* trigonal CrTiSi3C5 (space group P3m1): DFT (LDA) highest spin magnetic moment among all atomic sites 1.759 Bohr magnetons